Mg4Pd5Au in P4/mmm, tetragonal by r²SCAN -> bulk resistivity times mean free path along the axis where the product is largest 24.0 ×10⁻¹⁶ Ω m²
Sc2Pd2Si in C2/c, monoclinic by r²SCAN -> bulk resistivity times mean free path along the axis where the product is largest 35.0 ×10⁻¹⁶ Ω m²
Na2CdSn in P63/mmc, hexagonal by r²SCAN -> bulk resistivity times mean free path along the axis where the product is largest 785 ×10⁻¹⁶ Ω m²
La2Mg4RhPd in Amm2 by r²SCAN -> bulk resistivity times mean free path along the axis where the product is largest 33.2 ×10⁻¹⁶ Ω m²